| Crystal | Case | Functional | Remark | ¹¹⁵In NMR quadrupolar coupling parameter C_Q [MHz] | Quadrupolar asymmetry |
|---|---|---|---|---|---|
| InGaZnO4 (amorphous, low density, 4.75 g/cm³) | In atom (neighbours O at 2.07, 2.09, 2.09, 2.11 and 2.26 Å; nearest metal Ga at 3.34 Å; 2.65 Å from the defect) at interstitial H (charge +1; as a hydroxyl; nearest metals In at 2.5 Å, In at 2.5 Å, Zn at 2.6 Å, In at 2.7 Å and In at 2.7 Å) | r2SCAN meta-GGA | such values missed their lab check, which had only other elements; a learned potential made the glass | 227 | 0.47 |